{"formula": "LaScN2", "sg": "P3m1", "xc": "r2SCAN meta-GGA", "volume [Å³/atom]": 15}